With HSE, we obtain for a (010) slab of ordered Mg₀.₂Zn₀.₈Se₀.₈Te₀.₂ in Cm (4.1 Å film) a surface energy per unit area of 0.27 J m-2.
With PET-OMAD-S (machine-learned potential), we obtain for the (001) surface of YCu4 in I4/mmm (4.4 Å film) a surface energy per unit area of 1.18 J m-2.
Calculations on the (001) surface of MnTiO3 in Pnma (10.2 Å film) with r²SCAN (remark: not the ground state) yield a net spin moment of 1.00 μB/atom.
With HISS, we obtain for Sn substituting for Ta in monoclinic LaTaO4 in P21/c (25% Sn) a theoretical largest gap near E_F of 3.207 eV, a theoretical E_gap (HOMO-LUMO) of 2.941 eV, a total spin moment m_s of the cell of 1 μB and a maximum atom-resolved spin moment of 0.841 μB.
With GW (G₀W₀@r2SCAN), we obtain for YAlGe2O7 in C2 a theoretical largest gap near E_F of 6.201 eV and a theoretical E_gap (HOMO-LUMO) of 6.201 eV.
Calculations on V₃SiC in Pnma with r²SCAN yield an a of 6.779 Å, a unit cell dimension b of 3.014 Å, a c-axis length of 11.14 Å, a mass density of 5.627 g/cm³, a ⟨d_NN⟩ of 2.093 Å and a smallest interatomic separation of 1.970 Å.
Calculations on the point defect Zr_Ta⁰ in ZrTaIr₂ in P4/mmm (32-atom cell, from the pure elements) with HSE (remark: doubtful: it includes the strain energy of another functional's geometry) yield an E_form of -0.27 eV.
With GGA-PBEsol, we obtain for a neutral Cu-on-Ir antisite (next to 8 Al, 3 Cu and 3 Ir) in IrNi2CuAl4 in Pmm2 (32-atom cell, from the pure elements) an E_form of 1.31 eV.